{"compound": "Zn3Cd3SeTe5", "space_group": "No. 156", "system": "+1% strain applied along the [0001] axis", "method": "PET-MAD-S 1.6+D3(BJ) (machine-learned potential)", "wavenumber of the lowest-lying optical phonon at the Brillouin zone centre (negative if imaginary) [cm⁻¹]": 20.69}